First-principles data

- Sb2STe2 in C2/m: SCAN (remark: doubtful: it includes the strain energy of another functional's geometry) ΔE$_{f}$ -0.1 eV atom⁻¹
- YSc2N3 in C2/m, O substituting for N (site 3 of 4), 1 in 12: PBE lattice parameter a 17.04 Å, b-axis lattice constant 3.292 Å, unit-cell edge length c 5.696 Å, mean dopant–neighbour distance over the 6 closest atoms 2.381 Å, per-atom volume change ΔV/V$_{0}$ -0.356 %
- Sn$_{2}$Ge$_{2}$Se$_{3}$S$_{5}$, isolated sheet: PBEsol (remark: doubtful) conduction band minimum below the vacuum level 5.7 eV
- B$_{2}$NP in R3m: PBEsol (remark: without LO-TO splitting) maximum zone-center phonon frequency (no LO-TO splitting) 987 cm⁻¹
- Ni-Au-Sn compound NiAuSn$_{8}$ in C222, (010) slab, t$_{film}$ = 17.5 Å: PBE (remark: doubtful) average DOS within approximately ±0.2 eV of the Fermi level 0.472 states/eV per atom
- In$_{3}$P$_{2}$Sb in Imm2, (010) slab, t$_{film}$ = 13.1 Å: PBE+D4 E$_{vac}$ − E$_{VBM}$ 4.6 eV
- nickel, (111) thin film, ~10 Å thick, outermost Ni replaced by Au: LDA average DOS within approximately ±0.2 eV of the Fermi level 1.302 states/eV per atom, spin polarisation of the electronic states near the Fermi level -71.88 %, largest atomic spin magnetic moment 0.672 μ_B
- Ta-W compound TaW in Cmmm, (010) slab, t$_{film}$ = 4.6 Å: PBE average nearest-neighbor distance ⟨d$_{NN}$⟩ 2.679 Å, slab thickness between the outermost nuclei 2.307 Å, smallest interatomic separation 2.563 Å
- anatase-type stannic oxide, (100) slab, t$_{film}$ = 8.0 Å: LDA average nearest-neighbor distance ⟨d$_{NN}$⟩ 1.998 Å, slab thickness between the outermost nuclei 6.309 Å, smallest interatomic separation 1.931 Å
- tin germanide SnGe in P$\bar{6}$m2, (0001) slab, hydrogen-terminated film, 21.6 Å thick: PBEsol E$_{vac}$ − E$_{F}$ 4.5 eV
- hexagonal cadmium(II) telluride, neutral cadmium on the tellurium site, Cd-rich environment, 36 atoms per supercell: PBE ΔE$_{f}$ 1.9 eV
- Ru-Ni compound RuNi in P4/mmm, (110) slab, t$_{film}$ = 5.5 Å: PBE average DOS within approximately ±0.2 eV of the Fermi level 1.680 states/eV per atom